Computed values

LAK on r2SCAN geometries predicts that an O atom (neighbours Ga at 1.91 Å (which has 4 O), Zn at 1.94 Å (4 O), Zn at 1.99 Å (3 O), Zn at 2.13 Å (4 O); 2.28 Å from the defect) at an O vacancy (charge +2; the missing O was bonded to 1 Ga and 3 Zn; nearest metals Zn at 2.2 Å, Zn at 2.3 Å, Zn at 2.3 Å, Ga at 2.7 Å and Zn at 3.2 Å) in amorphous phase of In-Ga-Zn-O with 1:1:2 cation stoichiometry (remark: such values missed their lab check; a learned potential made the glass; the sign means little, as η is near 1) has a ¹⁷O quadrupolar coupling constant C_Q of 2.00 MHz and a η_Q of 0.90. PBEsol ΔSCF on HSE06 geometries predicts that a C atom (bonded to 3 Si at 1.78 to 1.79 Å; 3.4 Å from the defect's centre; 1.2 Å into the 4H-SiC from the interface) at interstitial C (charge -1; spin moment 1 μB; 1.2 Å into the amorphous SiO2 from the interface) in a stack of SiO2 on a 4H-SiC(1-100) substrate (remark: atoms' shifts narrowly missed their lab check; one small model of the interface) has a C 1s core-level shift in the initial-state approximation, relative to the average for atoms inside the 4H-SiC in the absence of the defect of -2.08 eV and a screening contribution to the C 1s binding-energy shift, referenced to the average peak position inside the 4H-SiC without the defect of -0.06 eV. RPBE//r2SCAN+rVV10 predicts that the reaction O-BCl2* + H2O2 → O-BCl(OOH)* + HCl (co-reactant's ligand exchange; following O-H* + BCl3 → O-BCl2* + HCl; the grafted B is bonded to one O of the surface) on (101) face of α-cristobalite (SiO2) bearing 4.9 single silanols (≡Si–OH) per square nanometre (1.63 nm² cell) (remark: r2SCAN+rVV10 missed its lab check on barriers) has a transition-state energy above the adsorbed reactants of 0.32 eV, a TS energy relative to isolated reactants of 0.18 eV, a ΔE‡_rev (adsorbed products → TS) of 0.66 eV and an overall activation energy (maximum energy increase from any state to any later state, including desorption) of 0.32 eV. GGA-PBEsol gives the band of the C-H stretch of CH bonded to Al and two C (mixed with the C-H stretch of CH bonded to two C; one mode per cell) at the reacting site after the step RuCp2 → Ru(C5H5)* + C5H5* on uncovered (111) face of aluminum (1.1 nm² cell) (remark: such values missed their lab check in r2SCAN+rVV10; the product may have lower forms) a harmonic vibrational frequency of 3094 cm-1. PBEsol on HSE06 geometries predicts that a substitutional Be impurity at the B site next to a substitutional Al impurity at the B site in h-BN (at the measured lattice, charge +1, spin 1, about C1 symmetry, nucleus: Al with 4 N at 1.77 to 2.01 Å, part of the defect, 1.79 Å from the atom with the most spin) has an aluminum-27 nuclear quadrupole coupling eQV_zz/h of 8.95 MHz and a net spin within the atom's Voronoi cell of 0.008 electrons. HSE gives a substitutional N impurity at the O site in rhombohedral AlLaO3 (net spin 0 μB at charge +3 and 1 μB at charge +2, in a metastable form at charge +3) (remark: one charge is never the lowest (negative U)) a transition level ε(+3/+2) measured from the VBM of 0.67 eV and a transition level ε(+3/+2) measured down from the CBM of 4.80 eV. binary-encounter-Bethe (BEB) theory on G0W0 levels//ωB97X-D3(BJ) predicts that gaseous CrO2(OH)(OiPr) (name: hydroxo(isopropoxo)dioxochromium) (remark: not checked against measurements) has a total electron-impact ionization cross section Q_ion(100 eV) of 18.2 Å², a total electron-impact ionization cross section Q_ion(200 eV) of 15.4 Å², a total electron-impact ionization cross section Q_ion(500 eV) of 9.57 Å² and a total electron-impact ionization cross section Q_ion(1000 eV) of 5.94 Å². HISS + one-dimensional multiphonon theory with HSE06 coupling predicts that Tc on Zr's site in monoclinic ZrO2 (space group P21/c) (net spin 2 μB at charge -1 and 1 μB at charge -2) (remark: the spin is unsure; such values missed their lab check badly, and real capture can be far faster) has an electron-capture cross section of the -1 charge state at room temperature, direct multiphonon process of 3.6e-17 cm². r2SCAN+rVV10 on rev-vdW-DF2 geometries predicts that an ordered monolayer of the amine C4H11N (R-NH2 → RNH2*, R = butyl) on clean Ir(111) single-crystal surface (4.49 molecules per nm², 2 per cell) (remark: not checked against measurements) has a bare-surface work function Φ_0 of 5.64 eV. HSE predicts that a substitutional Ag impurity at the Ga site in GaInZnO4 (space group R3m, #160) (ordered model, neutral) (remark: its small supercell probably lowers the symmetry) has an Ag–O distance (5th nearest O atom) of 2.12 Å and an Ag–O stretching force constant for the 5th nearest O atom of 4.3 eV/Å². LC-ωPBE-D3(BJ)/SMD//B3LYP-D4 with no outer waters and a literature proton hydration energy predicts that the dissociation of aqueous [B(C6H6O7)(OH)(H2O)] into [B(C6H5O7)(OH)]⁻, H⁺ and H2O (ligand, in any protonation state: citrate) (remark: the same calculation in ωB97M-V/SMD missed its lab check; the method's mean absolute error on like measurements is 4.1 log units) has a −log₁₀ K_a (T = 25 °C) of -4.2. PBEsol on HSE06 geometries predicts that a substitutional Zr impurity at the Al site next to a substitutional Zn impurity at the Al site in wurtzite AlN (charge -1, spin 1/2, about Cs symmetry, nucleus: Al with 4 N at 1.82 to 1.90 Å, 3.14 Å from the atom with the most spin, mean of 2 alike) has an aluminum-27 nuclear quadrupole coupling eQV_zz/h of 3.60 MHz and a net spin within the atom's Voronoi cell of 0.009 electrons.